Q: What does r2SCAN meta-GGA give for LiCu₂SbS₄ (space group No. 7) (remark: doubtful: it includes the strain energy of another functional's geometry)?
A: The mixing enthalpy with respect to Pmn21 Cu₃SbS₄ and Pmn21 Li₃SbS₄ is 4.311 meV per atom.